DFT results

* dried a-SiO2 with strained, exposed Si sites and 1.4 free OH/nm², reaction [C6H5N]H* + HfCl4 → [C6H5N]HfCl3* + HCl at a full inhibitor layer of aniline (bound by aniline → C6H6N* + H*; 1.4 per nm²), less one molecule per cell,, surface cell area 1.45 nm², p = 10 Pa: transition-state theory on optB88-vdW//r²SCAN+rVV10 (remark: not checked against measurements; an unconfirmed saddle; one patch of a glass that a learned potential made; the slab has a lower form; with estimated vibrations) lg(k/s⁻¹) for the reaction starting from the adsorbed state, 250 °C -3.7